{"formula": "an NbOI2-type monolayer of NbOClI (Cl and I on alternate bridges, with the metals paired across Cl)", "case": "in a form with the metals paired across the other halogen, from a polar start, on its own relaxed lattice", "xc": "r2SCAN meta-GGA", "remark": "not checked against measurements", "energy relative to the polar phase [meV per 8-atom cell]": 59.53}
{"formula": "Janus monolayer of NbOClBr (NbOI₂-type) with Cl facing up and Br facing down", "case": "in a form that is antipolar, with alternate rows of cells reversed, on the polar form's lattice", "xc": "DFT (PBEsol)", "remark": "not checked against measurements", "energy relative to the polar phase [meV per 8-atom cell]": 1}